Computed values

1. Li2CuSbS4 [Pc, #7]: PBEsol hole mass (harmonic mean over directions) 0.796 m_e, energy of mixing from Cu3SbS4 and Li3SbS4 in the Pmn21 structure 0.520 meV/atom
2. SrH2PbO2Br2 [Cm, #8]: r2SCAN hole mass (harmonic mean over directions) 1.884 m_e
3. K2CdSiTe4 [I-42m, #121]: EV93 (remark: doubtful) hole mass (harmonic mean over directions) 0.809 m_e
4. ordered In0.125Ga0.125Al0.75P0.5As0.5 [Imm2, #44]: r2SCAN hole mass (harmonic mean over directions) 0.274 m_e, energy of mixing from InAl3P2As2 and GaAl3P2As2 in the Amm2 structure 2.440 meV/atom
5. K2CdGeSe4 [I-42m, #121]: r2SCAN hole mass (harmonic mean over directions) 0.946 m_e
6. ordered ZnSe0.25S0.5Te0.25 [I-4, #82]: PBEsol+D3(BJ)+U hole mass (harmonic mean over directions) 0.377 m_e
7. RhPCl2 [P3m1]: r2SCAN+rVV10 hole mass (harmonic mean over directions) 1.325 m_e
8. ordered Cs1.5K0.25Na0.25S [I-42m, #121]: r2SCAN+D4 hole mass (harmonic mean over directions) 2.221 m_e
9. Si2S3 [R-3, #148]: rev-vdW-DF2 hole mass (harmonic mean over directions) 0.678 m_e
10. RbNaHg2Br6 [R-3]: r2SCAN (remark: doubtful) hole mass (harmonic mean over directions) 1.717 m_e
11. NbSeSI2 [P-1]: r2SCAN+D3(BJ) hole mass (harmonic mean over directions) 1.463 m_e
12. ordered Sn0.5Ge0.5S0.25Te0.75 [Pm, #6]: rev-vdW-DF2 hole mass (harmonic mean over directions) 0.274 m_e
13. Mg2Ga2S5 [C2/m]: r2SCAN+D3(BJ) hole mass (harmonic mean over directions) 0.842 m_e
14. SrBiSe2F [P4/nmm, #129], 2D sheet, 2-layer slab: r2SCAN+D3(BJ) hole mass (harmonic mean over directions) 0.100 m_e
15. Ca2ScSbO6 [Fm-3m, #225]: r2SCAN (remark: doubtful) hole mass (harmonic mean over directions) 1.172 m_e
16. ordered Mg0.75Zn0.25Se0.25S0.5Te0.25 [Pmm2, #25]: PBEsol hole mass (harmonic mean over directions) 0.611 m_e, energy of mixing from Mg3ZnSe3Te and Mg3ZnS3Te in the Pmm2 structure 9.454 meV/atom
17. Ba2MgSeO6 [Fm-3m, #225]: LDA (remark: doubtful) hole mass (harmonic mean over directions) 1.400 m_e
18. In3Ga3SeTe5 [Cm, #8]: mBEEF hole mass (harmonic mean over directions) 0.436 m_e
19. BeTlBr3 [C2/m]: GAM hole mass (harmonic mean over directions) 1.567 m_e
20. YS2 [C2/m, #12]: PBEsol hole mass (harmonic mean over directions) 1.065 m_e, shear modulus (Hill average) 30.34 GPa, Young's modulus (Hill average) 80.45 GPa, Poisson's ratio (Hill average) 0.326, longitudinal speed of sound in a polycrystal 5.541 km/s
21. K2PtI3Br [Amm2, #38]: TPSS (remark: doubtful) hole mass (harmonic mean over directions) 2.276 m_e
22. Sn2Ge2S3Se5 [Pm]: PBEsol+D3 hole mass (harmonic mean over directions) 0.431 m_e
23. ordered BTe0.5Se0.5S [P-1, #2]: rVV10 hole mass (harmonic mean over directions) 0.575 m_e
24. NbSe2IBr [P-1, #2], 2D sheet, 4-layer slab: r2SCAN+rVV10 (remark: doubtful) hole mass (harmonic mean over directions) 2.184 m_e